Calculated properties

According to HSE06 on r2SCAN+rVV10 geometries, Pca2₁ HfO2 with 12.5% Ce on the cation sites (Hf28Ce4O64 SQS supercell, one configuration, matched to the polar phase's (111) plane at -2% biaxial strain, own lowest-energy orientation) (remark: not checked against measurements) has a relative energy (polar Pca2_1 film = 0) of -0.5 meV per formula unit.